r2SCANh gives monoclinic Cd<sub>5</sub>BeS<sub>3</sub>Te<sub>3</sub> (space group Cm) (-1.2% biaxial strain parallel to (001)) a computed smallest direct gap of 1.716 eV.

MGGAC gives trigonal MgSnH<sub>6</sub> (space group P312) a computed smallest direct gap of 2.223 eV.

MS-PBEl predicts that trigonal BaZnO<sub>2</sub> (space group P3<sub>1</sub>21) (+1% strain applied along the [0001] axis) has a computed smallest direct gap of 2.717 eV.

TM predicts that C14H14N4O4 (space group P-1) has a computed smallest direct gap of 1.812 eV.